Calculated properties

planar-constrained hexagonal h-GaN with 8.33% of the cations replaced by Lu, in-plane cell vectors of the wurtzite phase's (0001) plane scaled by -2% biaxial strain, one special quasi-random Ga44Lu4N48 cell / LDA (remark: not checked against measurements) / a: 3.131 Å / cell length c: 5.560 Å
(001)Si/Si4O5N2 structure, Si atom (bonded to 1 O at 1.62 Å and 3 N at 1.69 to 1.71 Å; 1.0 Å into the amorphous Si4O5N2 from the interface) in a stack / r²SCAN ΔSCF on HSE06 geometries (remark: atoms' shifts narrowly missed their lab check; one small model of the interface; the frozen core made Si's shifts 12% too large in test molecules; includes this model's interface dipole) / Si 2p CLS vs. mean BE inside the Si: 2.43 eV